Q: What does r2SCAN give for the (100) surface of TiNbGeSi3 (space group C2) (8.4 Å film) (remark: doubtful: it includes the strain energy of another functional's geometry)?
A: The surface energy γ is 1.88 J/m2.